Simulation summary

CoAg2Cu3 (P-3m1), (10-10) surface, 9.2 Å film
functional: GAM
net moment: 0.3 μB/atom

B3Cd5FO9 (Cm), neutral oxygen vacancy (V_O) (site 1 of 5), supercell of 36 atoms
functional: HSEsol
calculated widest gap near the Fermi level: 2.661 eV
calculated gap between filled and empty levels: 2.661 eV

antiperovskite Fe3NPt, carbon dopant on a nitrogen site (C_N), x_C = 25%
functional: PBEsol
density of states within about 0.4 eV of the Fermi level: 0.894 states/eV per atom
spin polarisation near the Fermi level: -45.88 %
net spin moment of the cell: 31.43 μB
largest spin moment on one atom: 2.289 μB

BrCs2I5K4 (Amm2)
functional: r2SCAN
hole mass (harmonic mean over directions): 1.276 m_e
energy of mixing from CsK2Br3 and CsK2I3 in the I4/mmm structure: 9.989 meV/atom